According to r2SCAN+rVV10, a shorted capacitor of polar (Pca21) HfO2 (111) between Ru(0001) electrodes (6 cation planes thick, hcp Ru strained to fit the film, abrupt single-domain model, polarization counted from cubic fluorite, with 1/2 H added for each outermost cation at its top interface, polarized toward the top interface) (remark: not checked against measurements) has a fraction of the bulk out-of-plane polarization retained at the center of the film of 106 %.
According to r2SCAN+rVV10, a shorted parallel-plate capacitor made of (0001)-oriented WZ AlN and (111)-oriented, titanium-terminated TiN electrodes (8 cation planes thick, rock-salt TiN strained to fit the film, abrupt single-domain model, with 2/3 N added for each outermost cation at its top interface, polarized away from the top interface) (remark: not checked against measurements; an electrode reconstructed) has a fraction of the bulk out-of-plane polarization retained at the center of the film of 99 %.
At the r2SCAN+rVV10 level, a shorted capacitor of polar (Pca21) Hf0.5Zr0.5O2 (001) on Ti-ended TiN(111) and under Ta(110) (8 cation planes thick, ordered alloy, rock-salt TiN and bcc Ta strained to fit the film, abrupt single-domain model, polarization counted from cubic fluorite, polarized away from the top interface) (remark: not checked against measurements; the film became distorted at an interface) shows a fraction of the bulk out-of-plane polarization retained at the center of the film of 89 %.
At the r2SCAN+rVV10 level, a shorted parallel-plate capacitor made of (0001)-oriented WZ Al0.86Sc0.14N and (111)-oriented, niobium-terminated NbN electrodes (thickness = 8 cation planes, lower-concentration cation in ordered zigzag chains, misfit strain applied to the rock-salt NbN electrodes, abrupt interfaces and a single domain assumed) (remark: not checked against measurements) shows a fraction of the bulk out-of-plane polarization retained at the center of the film of 103 %.
At the r2SCAN+rVV10 level, a wurtzite-structured Al0.75Y0.25N(0001) thin film with boron-terminated ZrB2(0001) top and bottom electrodes shorted together (8-cation-plane alloy film, zigzag-chain minority-cation order, AlB2-type ZrB2 strained to match, abrupt contacts, single-domain state) (remark: not checked against measurements; the electrode is strained by up to 5.6%) shows a fraction of the bulk out-of-plane polarization retained at the center of the film of 104 %.
At the r2SCAN+rVV10 level, a shorted capacitor of polar (Pca21) ZrO2 (111) between Ru(0001) electrodes (6 cation planes thick, hcp Ru strained to fit the film, abrupt single-domain model, polarization counted from cubic fluorite, with 1/2 O added for each outermost cation at its top interface, polarized toward the top interface) (remark: not checked against measurements) shows a fraction of the bulk out-of-plane polarization retained at the center of the film of 124 %.
At the r2SCAN+rVV10 level, a shorted capacitor of polar (Pca21) HfO2 (001) between W(110) electrodes (8 cation planes thick, bcc W strained to fit the film, abrupt single-domain model, polarization counted from cubic fluorite, with 1/2 N added for each outermost cation at its top interface, polarized toward the top interface) (remark: not checked against measurements) shows a fraction of the bulk out-of-plane polarization retained at the center of the film of 102 %.
At the r2SCAN+rVV10 level, an MFM capacitor at 0 V (ferroelectric: tetragonal P4mm PbZr0.5Ti0.5O3 (001), both electrodes: Ir (001)) (16 cation planes thick, ending in (Zr,Ti)O2 below and PbO above, ordered alloy, fcc Ir strained to fit the film, abrupt single-domain model, polarized toward the top interface) (remark: not checked against measurements) shows a fraction of the bulk out-of-plane polarization retained at the center of the film of 102 %.
At the r2SCAN+rVV10 level, a ferroelectric o-phase (Pca21) Hf0.5Zr0.5O2 (001) layer between two grounded O-terminated RuO2 (100) contacts (8 cation planes thick, ordered alloy, rutile RuO2 strained to fit the film, abrupt single-domain model, polarization counted from cubic fluorite, with 1/2 H added for each outermost cation at its top interface, polarized toward the top interface) (remark: not checked against measurements; an electrode reconstructed) shows a fraction of the bulk out-of-plane polarization retained at the center of the film of 71 %.